Al5Cu4Ru (Cm), neutral Cu-on-Al antisite defect (next to 3 Al, 7 Cu and 1 Ru), 30-atom simulation cell; r²SCAN; average outward displacement of the defect's nearest neighbors -0.026 Å; greatest distance moved by any host atom 0.145 Å
CuRh2Sc4Zn (R-3m), neutral Zn-site vacancy, 32-atom simulation cell; r²SCAN; average outward displacement of the defect's nearest neighbors -0.071 Å; greatest distance moved by any host atom 0.079 Å
MgZnIn4O8 (R3m), neutral O vacancy (next to 3 In and 1 Zn), 28-atom cell; HSE; average outward displacement of the defect's nearest neighbors 0.003 Å; greatest distance moved by any host atom 0.185 Å
GaNi2Y (P63/mmc), neutral Ni-on-Y antisite defect, 32-atom simulation cell; r²SCAN; average outward displacement of the defect's nearest neighbors -0.092 Å; greatest distance moved by any host atom 0.311 Å
CaCs2Se2 (C2/c), neutral Ca-site vacancy, 30-atom simulation cell; GGA-PBEsol; average outward displacement of the defect's nearest neighbors 0.224 Å; greatest distance moved by any host atom 0.660 Å
BaPtN (P42/mmc), neutral Pt vacancy, 24-atom cell; r²SCAN; average outward displacement of the defect's nearest neighbors 0.038 Å; greatest distance moved by any host atom 0.055 Å
AgPt3Sc4 (R-3m), neutral Pt-site vacancy (14-fold site), 32-atom simulation cell; r²SCAN; average outward displacement of the defect's nearest neighbors -0.010 Å; greatest distance moved by any host atom 0.048 Å
ordered Ta0.2Nb0.8C (R-3m), neutral Nb-site vacancy (site 2 of 2), 40-atom simulation cell; r²SCAN; average outward displacement of the defect's nearest neighbors 0.044 Å; greatest distance moved by any host atom 0.099 Å
AlP3Si (Pnma), neutral Si-site vacancy, 40-atom simulation cell; r²SCAN; average outward displacement of the defect's nearest neighbors 0.105 Å; greatest distance moved by any host atom 0.280 Å
AlKS2 (C2/c), neutral S-site vacancy, 32-atom simulation cell; r²SCAN; average outward displacement of the defect's nearest neighbors -0.138 Å; greatest distance moved by any host atom 0.226 Å
ScBiSe (P4/nmm), neutral Bi-on-Se antisite, 24-atom cell; r²SCAN; average outward displacement of the defect's nearest neighbors 0.053 Å; greatest distance moved by any host atom 0.076 Å
As3Ca2Zn2 (P-1), neutral As-on-Ca antisite defect (10-fold site), 28-atom simulation cell; r²SCAN; average outward displacement of the defect's nearest neighbors -0.020 Å; greatest distance moved by any host atom 0.224 Å
HfIn3Sc2 (P4/mmm), neutral Hf-on-In antisite defect (next to 4 Hf, 4 In and 4 Sc), 24-atom simulation cell; r²SCAN; average outward displacement of the defect's nearest neighbors -0.012 Å; greatest distance moved by any host atom 0.032 Å
Ag3In6Sr2 (P31m), neutral In-site vacancy (10-fold site), 33-atom simulation cell; r²SCAN; average outward displacement of the defect's nearest neighbors -0.101 Å; greatest distance moved by any host atom 0.350 Å
Au4La3Sr (P4/mmm), neutral Sr-on-La antisite defect (site 2 of 3), 32-atom simulation cell; r²SCAN; average outward displacement of the defect's nearest neighbors 0.090 Å; greatest distance moved by any host atom 0.090 Å
MgPb3S3Se (P1), neutral Pb vacancy (site 2 of 3), 32-atom cell; r²SCAN; average outward displacement of the defect's nearest neighbors 0.093 Å; greatest distance moved by any host atom 0.159 Å
C7Hf3Nb3Ti (Cm), neutral C-site vacancy (site 5 of 7), 42-atom simulation cell; r²SCAN; average outward displacement of the defect's nearest neighbors 0.160 Å; greatest distance moved by any host atom 0.170 Å
Y4Bi3 (I-43d), neutral Bi-on-Y antisite, 28-atom cell; r²SCAN; average outward displacement of the defect's nearest neighbors 0.036 Å; greatest distance moved by any host atom 0.378 Å
Cl6GeK2 (I4/m), neutral K-site vacancy, 36-atom simulation cell; r²SCAN; average outward displacement of the defect's nearest neighbors 0.052 Å; greatest distance moved by any host atom 0.239 Å
Ti5Ru4Cu (P4/m), neutral Ti vacancy (next to 8 Ru), 30-atom cell; r²SCAN; average outward displacement of the defect's nearest neighbors 0.036 Å; greatest distance moved by any host atom 0.110 Å
Ir5Ta (Cmmm), neutral Ir-site vacancy (site 2 of 3), 36-atom simulation cell; r²SCAN; average outward displacement of the defect's nearest neighbors -0.009 Å; greatest distance moved by any host atom 0.065 Å
RhPO5 (C2/c), neutral Rh vacancy, 28-atom cell; r²SCAN; average outward displacement of the defect's nearest neighbors 0.105 Å; greatest distance moved by any host atom 0.293 Å
Au4Si4Y3 (Immm), neutral Au-on-Si antisite defect (3-fold site), 33-atom simulation cell; r²SCAN; average outward displacement of the defect's nearest neighbors 0.181 Å; greatest distance moved by any host atom 0.222 Å
TaNbO5 (Cc), neutral Nb vacancy, 28-atom cell; HSE; average outward displacement of the defect's nearest neighbors -0.183 Å; greatest distance moved by any host atom 0.906 Å
ordered In0.5Ga1.5NSb (R3m), neutral Ga-site vacancy (next to 4 Sb), 32-atom simulation cell; r²SCAN; average outward displacement of the defect's nearest neighbors -0.337 Å; greatest distance moved by any host atom 0.381 Å
ordered In0.625Ga0.375As0.625Sb0.375 (Cm), neutral As-on-Sb antisite defect (site 1 of 3), 48-atom simulation cell; r²SCAN; average outward displacement of the defect's nearest neighbors -0.149 Å; greatest distance moved by any host atom 0.155 Å
Ni5Zn7Zr (C2), neutral Zn-on-Ni antisite defect (11-fold site), 26-atom simulation cell; r²SCAN; average outward displacement of the defect's nearest neighbors 0.043 Å; greatest distance moved by any host atom 0.134 Å
Ba5Bi2O2 (P4/mmm), neutral Ba-site vacancy (13-fold site), 36-atom simulation cell; r²SCAN; average outward displacement of the defect's nearest neighbors 0.217 Å; greatest distance moved by any host atom 0.312 Å
AgGaSe3Zn (Cm), neutral Se-on-Ag antisite defect, 36-atom simulation cell; r²SCAN; average outward displacement of the defect's nearest neighbors 0.164 Å; greatest distance moved by any host atom 0.445 Å
Cu7Pt3 (P-1), neutral Cu-site vacancy (site 1 of 4), 30-atom simulation cell; r²SCAN; average outward displacement of the defect's nearest neighbors -0.022 Å; greatest distance moved by any host atom 0.064 Å
Au12BiIn3 (Amm2), neutral In-site vacancy (site 2 of 2), 32-atom simulation cell; r²SCAN; average outward displacement of the defect's nearest neighbors -0.092 Å; greatest distance moved by any host atom 0.361 Å
AlCuSc2 (P4/mmm), neutral Sc-site vacancy, 32-atom simulation cell; r²SCAN; average outward displacement of the defect's nearest neighbors -0.036 Å; greatest distance moved by any host atom 0.695 Å